DFT results

clean anatase TiO2 (101) surface, reaction H2O → OH* + H* (dissociative adsorption), computational cell spanning 1.16 nm^2 | r²SCAN+rVV10 (remark: charges from the smooth valence density) | total Bader charge of the atoms that came from the gas, at the transition state 0.04 e | q_Bader of the atoms that came from the gas, with the products adsorbed 0.13 e
bare α-quartz SiO2(0001), closed by siloxane bridges, reaction SiH(NMe2)3 → SiH(NMe2)2* + NMe2* (dissociative adsorption), 1.44 nm² cell | r²SCAN+rVV10 (remark: another bond may react more easily; may be largely strain; charges from the smooth valence density) | q_Bader of the atoms that came from the gas, with the products adsorbed 0.15 e
β-Si3N4(10-10) surface with 4.5 NH2 groups and 4.5 NH groups per nm², etch step (*N)3Si(NH2) + HCl(g) → (*N)2SiCl(NH2) + *NH (HCl breaking the Si-N back bond), lateral cell size: 1.32 nm² | r²SCAN+rVV10 (remark: the saddle covers only a later part of the step; charges from the smooth valence density) | total Bader charge of the gas-derived atoms at the transition state -0.25 e
pristine Cu2O(111), etch step CF4(g) → CF3 (near the surface, with no covalent bond to it) + F (on 1 Cu), with the surface's Cu-Cu and Cu-Cu formed (CF4 breaking its C-F bond), lateral cell size: 1.24 nm² | r²SCAN+rVV10 (remark: the surface is metastable, as it has a lower form; charges from the smooth valence density) | total Bader charge of the gas-derived atoms at the transition state -0.53 e | Σq_Bader (gas-derived atoms, products adsorbed) -0.71 e